Simulation summary

GGA-PBEsol run on tetragonal MgY2Ga2 (P4/mbm) finished: density of states within about 0.4 eV of the Fermi level = 0.737 states/eV per atom
PET-MAD-S 1.6 (machine-learned potential) run on monoclinic CuIn3 (P2_1/m) (remark: doubtful) finished: volume = 21 Å³ per atom
mBEEF run on tetragonal Ti2Pd3Ag (P4/mmm), (101) slab, 11.0 Å slab finished: density of states within about 0.2 eV of the Fermi level = 0.937 states/eV per atom
BLYP run on rhombohedral magnesium carbodiimide (R-3m), (11-20) slab, 4.9 Å slab finished: electron affinity = 1.8 eV
HSE06 hybrid DFT run on tetragonal Sc5P4O (I4) (remark: doubtful: it includes the strain energy of another functional's geometry) finished: formation energy = -1.9 eV per atom
HSE06+D3 run on Pb2CdI6 (P-31m) finished: theoretical smallest direct gap = 3.305 eV
r2SCAN+D3(BJ) run on orthorhombic Pd3Bi (Pmma), point defect Mg_Bi (site 2 of 2), substitution level 1/8 finished: density of states within about 0.4 eV of the Fermi level = 0.467 states/eV per atom
PBE0 run on monoclinic Sb2Sc2Se3Te3 (Cm) finished: theoretical band gap = 1.4 eV
PET-OMAD-S (machine-learned potential) run on cubic MgScCuZn (F-43m), neutral point defect Mg_Cu, 32-site supercell, all Δμ = 0 relative to the elemental phases finished: formation energy = 0.6 eV
r2SCAN+SOC run on tetragonal Ta4AlGe (P4/mcc) finished: density of states within about 0.4 eV of the Fermi level = 0.537 states/eV per atom
GGA-PBEsol run on monoclinic scandium dioxide (C2/m), (010) slab, 5.0 Å slab finished: electron affinity = 1.9 eV
TM run on monoclinic Zr6C5O (C2/m), (010) slab, 14.8 Å slab finished: work function = 3.5 eV